gas-phase ligand exchange MoH2(EtCp)2 + Al(CH3)3 → MoH(EtCp)2(CH3) + AlH(CH3)2 by ωB97X-D3(BJ) -> Mo-H distance (reacting bond in the first reactant) 1.67 Å, Mo-H Mayer bond order (reacting bond in the first reactant) 0.84, Hirshfeld charge on the Mo in the first reactant 0.35 e, Al-C distance (reacting bond in the second reactant) 1.96 Å, Al-C Mayer bond order (reacting bond in the second reactant) 1.05, Hirshfeld charge on the Al in the second reactant 0.59 e
gas-phase ligand-exchange reaction MoHCl3 + AlH3 → MoH2Cl2 + AlH2Cl by ωB97X-D3(BJ) -> Mo-H distance (new bond in the first product) 1.67 Å, Mo-H Mayer bond order (new bond in the first product) 0.98, Hirshfeld charge on the Mo in the first product 0.56 e, Al-Cl distance (new bond in the second product) 2.10 Å, Al-Cl Mayer bond order (new bond in the second product) 1.18, Hirshfeld charge on the Al in the second product 0.52 e